DFT results

According to HSE06 ΔSCF on r²SCAN geometries, the nearest metal to an H on metal at an O vacancy holding two H (charge 0) in amorphous Ga-Zn oxide (Ga:Zn = 1:1) (remark: not checked against measurements; a learned potential made the glass; some sites include a lasting rearrangement of the glass) has an avg. ΔBE(Zn 2p) (7 Zn sites, vs. mean Zn BE of the defect-free film) of 0.05 eV, a lowest Zn 2p binding energy shift among 7 Zn sites with respect to the Zn average in the defect-free film of -0.19 eV, a XPS binding-energy shift of Zn 2p from the zinc average in the defect-free film (highest value among 7 sites where the probed atom is Zn) of 0.46 eV and a 1σ spread of the Zn 2p core-level binding-energy shift over 7 sites where that atom is Zn of 0.21 eV.